According to hybrid DFT (HSE06), the titanium–hydrogen complex (Ti_Al–H_i) in w-aluminium nitride (charge +1, spin 1/2, about Cs symmetry, nucleus: Ti with 4 N at 1.94 to 2.14 Å, part of the defect and with the most spin) (remark: transition-metal guests' couplings missed their lab check; this charge is never the stable one; much of the isotropic part may be the PAW potential's error; the orbital term is left out, and may be large) has a principal ⁴⁷Ti hyperfine value (smallest in size) of 15.7 MHz, a principal ⁴⁷Ti hyperfine value (middle in size) of 36.1 MHz, a principal ⁴⁷Ti hyperfine value (largest in size) of 72.7 MHz and a core-polarization part of the isotropic ⁴⁷Ti hyperfine coupling of 56.4 MHz.

At the rev-vdW-DF2 level, CH3C(CH)CH3 adsorbed on Al-terminated D023-ZrAl3(110) shows a shortest bond from adsorbate C to surface Al of 2.04 Å and a longest C-C bond length within the adsorbate of 1.50 Å.

According to HSE06 on r2SCAN+rVV10 geometries, ZB Al0.75Sc0.25N containing 8.33% magnesium and 8.33% titanium (cation basis) (stress-free, one quasi-random Al28Sc12Ti4Mg4N48 cell) (remark: not checked against measurements) has a highest filled level relative to the wurtzite phase's (aligned at the anions) of -0.03 eV and a lowest empty level relative to the wurtzite phase's (aligned at the anions) of 0.04 eV.

According to RPBE, the Co monomer on Ta(110) with a quarter of the first-layer atoms replaced by Ru (remark: not checked against measurements; may be too low, as the atom has already sunk at this saddle; the added element's arrangement is assumed) has a barrier for exchange with a surface atom of 0.663 eV.

According to r2SCAN on HSE06 geometries, the gallium–hydrogen complex (Ga_Hf–H_i) in ordered Hf0.5Zr0.5O2 (space group #7) (polar orthorhombic phase, Hf and Zr in alternate (001) planes, charge +1, spin 1/2, about C1 symmetry, nucleus: O with 2 Hf at 2.10 to 2.18 Å, 1 Zr at 2.25 Å and 1 O at 2.27 Å, 2.27 Å from the atom with the most spin) (remark: a lower, rearranged state exists; in a test radical the isotropic part was over 25% off the all-electron value) has an isotropic ¹⁷O hyperfine coupling a of -73.3 MHz and an axial ¹⁷O hyperfine coupling b (A∥ = a + 2b) of -61.6 MHz.

At the DFT-LDA level, the tetragonal polymorph of Hf0.5Zr0.5O2 (P42/nmc) with 12.5% of its cation sites taken by La and 6.25% by Mo (stress-free, one quasi-random Hf13Zr13La4Mo2O64 cell) (remark: the same calculation in r2SCAN+rVV10 missed its lab check; the tetragonal cell is distorted, and is tetragonal only on average) shows an energy relative to the polar Pca21 phase of -29.3 meV per formula unit.

At the PBEsol on rescaled r2SCAN geometries level, a free-standing 0.64 nm thick (010) film of Cu3Al (space group Pmmn) (with the a axis shorter than b, 5 atomic layers, both faces Al/Cu-terminated) (remark: not checked against measurements) shows an excess energy over the bulk crystal (0 K, surplus atoms referred to Al metal) of 0.369 eV/atom and an excess energy per nominal surface area (0 K, surplus atoms referred to Al metal) of 1.58 J/m².

According to DFT (r2SCAN), an O atom (bonded to 4 Zn; 2.92 Å from the defect) (the higher in coupling of 2 such) at an O vacancy holding one H (charge +1; as H on metal; the missing O was bonded to 5 Zn; nearest metals Zn at 1.9 Å, Zn at 2.3 Å, Zn at 2.3 Å, Zn at 2.4 Å and Zn at 2.7 Å) in amorphous gallium zinc oxide with an atomic Ga:Zn ratio of 1:5 (remark: such values missed their lab check; a learned potential made the glass) has a quadrupole coupling C_Q of ¹⁷O of -2.99 MHz and a field-gradient asymmetry η of 0.78.

At the DFT (r2SCAN) level, an O atom (bonded to 4 In; 2.63 Å from the defect) at interstitial H (charge -1; as a hydroxyl; nearest metals In at 2.5 Å, In at 2.6 Å, In at 2.8 Å, In at 2.9 Å and In at 3.3 Å) in amorphous In2O3 (remark: not checked against measurements; a learned potential made the glass; it may ionize in a larger cell; metals trap two of the electrons, and in HSE06 such forms are almost never as stable as charge +1; without the cell's charged background, about 0.2 eV higher per unit of positive charge; with the core hole its sign may differ) shows an initial-state O 1s binding-energy shift (relative to its element's mean in the defect-free film) of -0.45 eV and an initial-state O 1s binding-energy shift (relative to the same atom without the defect) of -0.28 eV.

According to DFT (r2SCAN), an O atom (bonded to 2 In and 2 Zn; 3.00 Å from the defect) at an O vacancy holding one H (charge +1; as H on metal; the missing O was bonded to 1 In and 3 Zn; nearest metals Zn at 2.0 Å, Zn at 2.1 Å, In at 2.4 Å, Zn at 2.8 Å and Zn at 3.4 Å) in amorphous indium zinc oxide with an atomic In:Zn ratio of 1:3 (remark: not checked against measurements; a learned potential made the glass; without the cell's charged background, about 0.2 eV higher per unit of positive charge; with the core hole its sign may differ) has an initial-state O 1s binding-energy shift (relative to its element's mean in the defect-free film) of 0.74 eV and an initial-state O 1s binding-energy shift (relative to the same atom without the defect) of 0.21 eV.

At the B3LYP-D4/C-PCM level, the second transition state in the aqueous oxidation of the Ge-Si bond of Ge(GeH3)(SiH3)(OH)-SiH3 (a cluster model of SiGe) by peracetic acid (3 further explicit waters, etchant at 1 mol/L, multistep oxidation; at this point: Ge-O forms, Ge-Si breaks and O-O breaks) shows a Ge-Si distance (bond to the leaving group) of 2.482 Å, a magnitude of the imaginary frequency of 426 cm-1, a Ge-O distance (forming bond) of 2.710 Å and an angle between the forming bond and the bond to the leaving group of 40 degrees.

At the r2SCAN+rVV10 level, an O vacancy near the interface of monoclinic HfO2(001) on amorphous SiO2 (6.0 Å into the amorphous SiO2 from interface 1, total charge 0, reaction: Si-Si + HF → Si-F + H-Si) (remark: one path at one site in one model; not checked against measurements) shows an energy of the initial state relative to the neutral site alone and HF in the gas of -0.43 eV, an energy of the transition state relative to the neutral site alone and HF in the gas of 1.28 eV and an energy of the final state relative to the neutral site alone and HF in the gas of -1.58 eV.

At the PBEsol on HSE06 geometries level, the yttrium–vacancy complex (Y_Hf–V_O) in ferroelectric orthorhombic hafnium dioxide (charge +2, spin 1/2, on the O site with 3 Hf at a mean 2.10 Å, about C1 symmetry, nucleus: O with 3 Hf at 2.05 to 2.33 Å and 1 O at 2.30 Å, 2.3 Å from the atom with the most spin) (remark: the electron may be partly the host's own) shows an isotropic ¹⁷O hyperfine coupling a of -27.0 MHz, an axial ¹⁷O hyperfine coupling b (A∥ = a + 2b) of -53.3 MHz, a quadrupole coupling eQVzz/h of ¹⁷O of -5.05 MHz and a net spin on the atom (in its Voronoi cell) of 0.343 electrons.

According to RPBE at r2SCAN's lattice, a nitrogen-on-oxygen substitution (N_O) in beta-gallia (space group #12) (charge 0, at a 3-fold site of O, Cs symmetry) has a mean distance from N to 3 Ga neighbours (for the defect's N) of 1.899 Å.

According to DFT (r2SCAN), a Zn atom (with a share of the trapped electrons; neighbours O at 1.91 and 1.99 Å; nearest metal Zn at 2.43 Å; 1.3 Å from the defect) at an O vacancy (charge 0; the missing O was bonded to 1 In and 3 Zn; nearest metals Zn at 1.3 Å, Zn at 1.5 Å, Zn at 2.1 Å, In at 2.6 Å and In at 3.4 Å) in amorphous indium zinc oxide with an atomic In:Zn ratio of 1:5 (remark: such values missed their lab check; a learned potential made the glass; includes a lasting rearrangement of the glass) has a quadrupole coupling C_Q of ⁶⁷Zn of 45.0 MHz and a field-gradient asymmetry η of 0.42.

At the hybrid DFT (HSE06) level, wurtzite-type ZnO with sodium substituted on 16.7% and yttrium on 16.7% of the cation sites (stress-free, one quasi-random Zn32Na8Y8O48 cell, single domain) (remark: the same calculation in r2SCAN+rVV10 missed its lab check; uncertain, as one strain is very soft) shows a piezoelectric constant d31 of -15.2 pm/V and a piezoelectric constant d15 of -8.7 pm/V.

At the DD-r2SCAN level, a copper-on-titanium substitution (Cu_Ti) in tetragonal strontium titanium oxide (space group #140) (net spin 0 μB at charge +1 and 1 μB at charge 0) (remark: a lower electronic state was found; depends on the cell's size; may include a distortion of the host itself; such values missed their lab check) shows a vertical emission energy if radiative (electron capture at charge +1) of 1.56 eV and a vertical photoionization energy (hole release from charge +1) of 2.20 eV.

At the hybrid DFT (HSE06) level, the silver–sodium complex (Ag_Zn–Na_Zn) in wurtzite zinc(II) oxide (space group #186) (in its lowest form at each charge) (remark: the pair may not be bound; not checked against measurements) shows a lowest principal value of the elastic dipole (positive if it expands the crystal) (charge -2, Fermi level at the valence band top) of 10.5 eV, a middle principal value of the elastic dipole (positive if it expands the crystal) (charge -2, Fermi level at the valence band top) of 11.8 eV and a highest principal value of the elastic dipole (positive if it expands the crystal) (charge -2, Fermi level at the valence band top) of 12.2 eV.

According to rev-vdW-DF2, the band of the Si-O stretch of OH bonded to Si (mixed with the bend of OH bonded to Si; motion of the slab's own bonds; the higher in wavenumber of 2 such; 2 modes per cell) at the reacting site after the step Hf-O-H* + SiMe3(NMe2) → Hf-O-SiMe3* + HNMe2 (earlier: HfCl4 binds at O-H and loses Cl as HCl, then H2O replaces the grafted group's Cl with OH, releasing HCl (three times)) on α-cristobalite SiO2(101) with 4.9 single silanols per nm² (1.6 nm² cell) (remark: such values missed their lab check in r2SCAN+rVV10; another conformer than in r2SCAN+rVV10; the product may have lower forms) has a harmonic wavenumber (intensity-weighted mean) of 939 cm-1.

At the r2SCAN+rVV10 level, Si2H6 adsorbed on Si0.5Ge0.5(100), with OH on each dimer's Si and H on its Ge, on alternate sides of the row (coverage 0.82 per nm², intact) (remark: one random arrangement of the alloy; at best metastable, as a reacted form is lower in r2SCAN+rVV10) shows a shortest nonbonded distance from adsorbate Si to surface O of 2.98 Å, a largest change in Si-H bond length on adsorption of 0.011 Å and a largest change in Si-Si bond length on adsorption of 0.008 Å.

According to DFT (PBEsol), Pd6/Rh(111) (unreacted with the surface) (remark: the same calculation in r2SCAN+rVV10 missed its lab check; a larger cell may hold a lower, longer shape) has an energy of the heaped or upright form less the flat-lying form of 1.16 eV.

At the DFT (r2SCAN) level, an O atom (bonded to 2 Ga and 1 Zn; 2.93 Å from the defect) at an O vacancy holding two H (charge +2; as one H on metal and a hydroxyl; the missing O was bonded to 2 Ga and 1 Zn; nearest metals Ga at 1.8 Å, Zn at 2.2 Å, Ga at 2.9 Å, Zn at 3.1 Å and Ga at 3.2 Å) in amorphous gallium zinc oxide with an atomic Ga:Zn ratio of 1:1 (remark: not checked against measurements; a learned potential made the glass; without the cell's charged background, about 0.2 eV higher per unit of positive charge; with the core hole its sign may differ) shows an initial-state O 1s binding-energy shift (relative to its element's mean in the defect-free film) of -0.10 eV and an initial-state O 1s binding-energy shift (relative to the same atom without the defect) of 0.04 eV.

According to RPBE+D4, the Si→Co substitution at the coincident-site-lattice interface of C54 TiSi2(001) and two-layer graphene (one solute atom per 0.59 nm², matched at 1:4 surface cells, rotated by 0.1°, graphene strained by -2.8% and -3.4%, with a the shortest axis and c the longest) (remark: not checked against measurements; an idealized interface, with no sites tried inside the graphene) has a segregation energy from a substitutional site in bulk TiSi2 (negative if bound) (most stable site) of -2.47 eV.

At the hybrid DFT (HSE06) level, a tin-on-cadmium substitution (Sn_Cd) in zinc-blende cadmium(II) telluride (in its lowest form at each charge) (remark: not checked against measurements) shows a transition level above the valence band top at a hydrostatic volume change of -1.5% (+2/+1) of 0.660 eV, a transition level above the valence band top at a hydrostatic volume change of +1.5% (+2/+1) of 0.668 eV, a transition level above the valence band top at -2% biaxial strain in the (001) plane (+2/+1) of 0.603 eV, a transition level above the valence band top at +2% biaxial strain in the (001) plane (+2/+1) of 0.575 eV, a transition level above the valence band top at -1% strain under uniaxial stress along [110] (+2/+1) of 0.622 eV and a transition level above the valence band top at +1% strain under uniaxial stress along [110] (+2/+1) of 0.640 eV.

According to rev-vdW-DF2, the band of the antisymmetric C-H stretch of CH3 bonded to Si (2 modes per cell) at the reacting site before the step SiMe3* → SiMe2* + Me* (earlier: SiMe3(NMe2) dissociates at its bond to NMe2) on bare Ru(0001) (1.0 nm² cell) (remark: such values missed their lab check in r2SCAN+rVV10) has a harmonic wavenumber (intensity-weighted mean) of 2999 cm-1.

At the harmonic transition-state theory on rev-vdW-DF2 level, CH3CH(CH2)NCHCHNCH(CH3)CH3* → CH3CH(CH3)NCHCHNC(CH2)CH3* + H* on the Al-terminated NiAl(100) surface (remark: this method missed its lab check on barriers) shows a log10 of the forward rate constant in s⁻¹ (200 °C) of 6.6, a log10 of the forward rate constant in s⁻¹ (300 °C) of 7.7, a log10 of the forward rate constant in s⁻¹ (400 °C) of 8.5 and a log10 of the backward rate constant in s⁻¹ (300 °C, per site at unit coverages) of 6.5.

According to hybrid DFT (HSE06), interstitial H in amorphous Al-Sn-Zn oxide (Al:Sn:Zn = 1:2:4) (mean over sites) (remark: a learned potential made the glass; not checked against measurements; in r2SCAN it would probably ionise first at some sites) has a lowest single-hop barrier (charge -1, H moves among the metals) of 0.73 eV.

According to DFT (r2SCAN), cubic rocksalt (B1) ZnO doped with hafnium on 4.17% of the cation sites, charge-balanced by vacancies on 4.17% of the cation sites (stress-free, one quasi-random Zn44Hf2O48 cell) (remark: not checked against measurements) has a lattice constant a of 4.276 Å.

According to RPBE//rev-vdW-DF2, Si2H6 on Ir(211) with 12.8 preadsorbed F atoms per nm² (1.09 nm² cell) (remark: the same calculation in rev-vdW-DF2 missed its lab check on clean surfaces; the layer rearranges into a higher form than its reference, and a lower one may exist; a pose with a barely broken bond is lower; an adsorbed state may be short-lived; it may split as it lands) has an adsorption energy (negative if bound) of 0.77 eV.

According to r2SCAN on r2SCAN+rVV10 geometries, a surface Co atom (bonded to 7 Si, and to I of the adsorbate; 0.5 Å below the adsorbate-free surface's top heavy atom; one of 3 alike) beside intact adsorbed SiI4 on bare CoSi2(111), ending in a Si-Co-Si trilayer (coverage 0.91 per nm²) (remark: at best metastable, as a reacted form is lower) has a Bader charge of Co (ground state) of -0.90 e and a Bader charge of Co (with the core hole, counting its charge) of -0.63 e.

According to hybrid DFT (HSE06), a sodium-on-magnesium substitution (Na_Mg) in ordered Mg0.75Cd0.25Te (space group #215) (an ordered alloy) (remark: a lower state may be missing; a further charge may be stable; not checked against measurements) has a highest stable charge of 1 e and a lowest stable charge of -1 e.

At the DD-PBE0 on HSE06 geometries level, Mn on Si's site in Si2N2O (space group Cmc21) (charge -2, spin 5/2, about C1 symmetry, nucleus: Si with 1 O at 1.64 Å and 3 N at 1.64 to 1.75 Å, 3.21 Å from the atom with the most spin) shows a net spin on the atom (in its Voronoi cell) of 0.011 electrons.